3R-NbS$_{2}$ [R3m, rhombohedral], (0001) biaxial strain, ε = +0.5%
functional: OFR2
average DOS within approximately ±0.2 eV of the Fermi level: 0.978 states/eV per atom
average v$_{F}$: 2.081 10⁵ m/s

W6AlSi [Pm-3]
functional: rMS-RPBEl
average DOS within approximately ±0.2 eV of the Fermi level: 0.437 states/eV per atom

Gd$_{2}$BiO$_{2}$ (gadolinium bismuth oxide) [I4/mmm, tetragonal], (001) biaxial strain, ε = -1%
functional: PBEsol+SOC
average DOS within approximately ±0.2 eV of the Fermi level: 0.149 states/eV per atom
largest local spin magnetic moment μ$_{spin}$: 6.723 μB
maximum magnitude of the site-projected orbital moment: 0.032 μB

BaMoSbO$_{6}$ [P312, trigonal]
functional: HSE06
average DOS within approximately ±0.2 eV of the Fermi level: 0.238 states/eV per atom

Ti$_{2}$GaC (titanium gallium carbide) [R3m, rhombohedral]
functional: LDA
average DOS within approximately ±0.2 eV of the Fermi level: 0.318 states/eV per atom
average v$_{F}$: 4.441 10⁵ m/s

Zr$_{2}$CO [R$\bar{3}$m, rhombohedral]
functional: AM05
average DOS within approximately ±0.2 eV of the Fermi level: 0.293 states/eV per atom
average v$_{F}$: 6.845 10⁵ m/s

InB$_{3}$As$_{4}$ [R3m, rhombohedral], at 10 GPa
functional: r2SCAN+rVV10
average DOS within approximately ±0.2 eV of the Fermi level: 0.177 states/eV per atom

intermetallic Sr$_{2}$AgMg [Amm2, orthorhombic]
functional: PBEsol
average DOS within approximately ±0.2 eV of the Fermi level: 0.726 states/eV per atom
average v$_{F}$: 4.225 10⁵ m/s